Sc2CF2 [#166] by HSE06+D3(BJ) → calculated band gap Eg 1.84 eV
NbW2S6 [#8], in the NbW2Se6 lattice by HSE06 hybrid DFT → calculated band gap Eg 0.00 eV
AuTl [Pnma] by HISS (remark: doubtful: it relaxed to a cell whose proportions differ from the given one's by over 8%) → calculated band gap Eg 0.00 eV; vs lab value: AuTl (phase not stated): band gap = 0 eV (a metal, no gap)
K2TaAlO6 [#225], -4.5% uniaxial strain parallel to [001] by HISS → calculated band gap Eg 0.00 eV